Ta2NbB6 (R-3m)
functional: PET-OMat-S (machine-learned potential)
compression modulus: 287 GPa